Calculated properties

With rev-vdW-DF2, we obtain for ScMoN₃ (Ama2) (remark: doubtful: it includes the strain energy of another functional's geometry) an E_f of -1.01 eV atom⁻¹.
Calculations on ScIn2AlN4 (Amm2) (at 12 GPa) with DFT-r2SCAN yield a volume of 13.0 Å³/atom.
Calculations on CoPt₂Ni (P2/m) ((001) in-plane biaxial strain of +2.4%) with DFT-HSE06 yield a DOS near EF (about ±0.2 eV) of 0.314 states/eV per atom, a spin polarization P close to the Fermi level of -8.29 %, a largest on-site spin moment of 2.292 μ_B, a strain energy per atom of 19.77 meV/atom and a mean in-plane stress σ∥ (positive = tensile) of 8.945 GPa.
With DFT-r2SCAN, we obtain for MgVO3 (Cmcm) a magnetic moment of 0.20 Bohr magnetons per atom.